crystal & case & functional & remark & VBM position with the wurtzite VBM as zero, anion-aligned [eV] & ΔE$_{c}$ relative to wurtzite (anion-aligned) [eV] \\
\hline
(Be, O)-codoped Al$_{0.67}$Sc$_{0.33}$N in the layered hexagonal structure (buckling fixed at zero, 4.17% cation and 4.17% anion substitution, respectively) & fully relaxed, single Al$_{30}$Sc$_{16}$Be$_{2}$N$_{46}$O$_{2}$ SQS & HSE06 on r2SCAN+rVV10 geometries & not checked against measurements & 1.24 & -0.49 \\
layered hexagonal AlN alloyed with Zn and Si (8.33% and 8.33% of the cation sublattice, respectively), flat layers imposed & fully relaxed, single Al$_{40}$Zn$_{4}$Si$_{4}$N$_{48}$ SQS & HSE06 on r2SCAN+rVV10 geometries & not checked against measurements & 0.55 & 0.27 \\
sphalerite-structure GaN:Sc (58.3 at.% of cations) & fully relaxed, single Sc$_{28}$Ga$_{20}$N$_{48}$ SQS & HSE06 on r2SCAN+rVV10 geometries & not checked against measurements & -0.69 & -0.32 \\
layered hexagonal (held flat) AlN with B on 8.33% of the cation sites & stress-free, one quasi-random Al44B4N48 cell & HSE06 on r2SCAN+rVV10 geometries & not checked against measurements & 1.30 & 0.01 \\
layered hexagonal (held flat) AlN with Mg on 25% of the cation sites and Ti on 25% of the cation sites & stress-free, one quasi-random Al24Mg12Ti12N48 cell & HSE06 on r2SCAN+rVV10 geometries & not checked against measurements & 0.31 & -0.43 \\
zinc blende AlN co-doped with 4.17% Zn and 2.08% Ta on the cation sites & fully relaxed, single Al$_{45}$Zn$_{2}$TaN$_{48}$ SQS & HSE06 on r2SCAN+rVV10 geometries & not checked against measurements & 0.75 & -0.46 \\
zinc blende GaN co-doped with 4.17% Ca and 4.17% Ti on the cation sites & fully relaxed, single Ga$_{44}$Ca$_{2}$Ti$_{2}$N$_{48}$ SQS & HSE06 on r2SCAN+rVV10 geometries & not checked against measurements & 0.44 & -0.17 \\
(Zn, Si)-codoped Al$_{0.75}$Sc$_{0.25}$N in the rocksalt structure (2.08% and 2.08% of cation sites, respectively) & fully relaxed, single Al$_{34}$Sc$_{12}$SiZnN$_{48}$ SQS & HSE06 on r2SCAN+rVV10 geometries & not checked against measurements & 0.91 & -0.72 \\
halite-type Al$_{0.67}$Sc$_{0.33}$N with yttrium replacing 12.5% of the host cations & fully relaxed, single Al$_{26}$Sc$_{16}$Y$_{6}$N$_{48}$ SQS & HSE06 on r2SCAN+rVV10 geometries & not checked against measurements & 1.10 & -1.16 \\
nonpolar layered hexagonal AlN in which the layers are held flat, beryllium substitutes for 12.5% of the cations and 4.17% of the nitrogen sites are left empty to compensate & fully relaxed, single Al$_{42}$Be$_{6}$N$_{46}$ SQS & HSE06 on r2SCAN+rVV10 geometries & not checked against measurements & 0.98 & -0.04 \\
zinc blende Al0.67Sc0.33N with Lu on 4.17% of the cation sites & stress-free, one quasi-random Al30Sc16Lu2N48 cell & HSE06 on r2SCAN+rVV10 geometries & not checked against measurements & -0.10 & -0.72 \\
zinc blende GaN with Yb on 4.17% of the cation sites & stress-free, one quasi-random Ga46Yb2N48 cell & HSE06 on r2SCAN+rVV10 geometries & not checked against measurements; 4f levels left out & 0.01 & -0.18 \\
zinc blende GaN co-doped with 4.17% Ca and 4.17% Si on the cation sites & fully relaxed, single Ga$_{44}$Ca$_{2}$Si$_{2}$N$_{48}$ SQS & HSE06 on r2SCAN+rVV10 geometries & not checked against measurements & 0.44 & -0.18 \\
sphalerite-structure AlN:B (25 at.% of cations) & fully relaxed, single Al$_{36}$B$_{12}$N$_{48}$ SQS & HSE06 on r2SCAN+rVV10 geometries & not checked against measurements & -0.60 & -1.46 \\
halite-type Al$_{0.75}$Sc$_{0.25}$N with gallium replacing 8.33% of the host cations & fully relaxed, single Al$_{32}$Sc$_{12}$Ga$_{4}$N$_{48}$ SQS & HSE06 on r2SCAN+rVV10 geometries & not checked against measurements & 1.02 & -0.72 \\
layered hexagonal GaN alloyed with Ca and Si (8.33% and 8.33% of the cation sublattice, respectively), flat layers imposed & fully relaxed, single Ga$_{40}$Ca$_{4}$Si$_{4}$N$_{48}$ SQS & HSE06 on r2SCAN+rVV10 geometries & not checked against measurements & 0.24 & -0.04 \\